DFT results

* rhombohedral Fe₂S₃O₁₂: PBEsol magnetic moment per atom 0.59 μ_B/atom
* cubic CsO₄Cl (F4̄3m), +3.6% biaxial strain in (111), no Poisson relaxation: HSE06@PBE computed smallest direct gap 7.019 eV